DFT results

P-type transport in Li5TaO5 (lithium tantalum oxide) (C2/c) was studied in r2SCAN + SOC, where its absolute Seebeck coefficient S(T = 600 K) at doping level N = 1e+18 cm⁻³ equals 828 uV/K, its absolute Seebeck coefficient S(T = 600 K) at doping level N = 1e+19 cm⁻³ equals 630 uV/K, its absolute Seebeck coefficient S(T = 600 K) at doping level N = 1e+20 cm⁻³ equals 432 uV/K and its absolute Seebeck coefficient S(T = 600 K) at doping level N = 1e+21 cm⁻³ equals 233 uV/K.